BEEF-vdW on rev-vdW-DF2 geometries predicts that an ordered monolayer of C6H6O (R-OH → RO* + H*, R = phenyl, H* on a surface anion) on pristine (110) face of RuO2 (remark: this kind of calculation missed its lab check; r2SCAN+rVV10's magnetism here may be an artefact; at one density or more, without spin, though the layer may be magnetic) has a packing density with the lowest energy per molecule among 2.55, 3.4 and 5.1 of 2.55 molecules/nm².
r²SCAN+rVV10 on rev-vdW-DF2 geometries predicts that an ordered monolayer of the phosphonic acid C11H25O3P (R-PO(OH)2 → RPO3H* + ½ H2, R = undecyl) on bare Ta(110) (remark: this kind of calculation missed its lab check) has a packing density with the lowest energy per molecule among 3.72, 4.35 and 5.21 of 3.72 molecules/nm².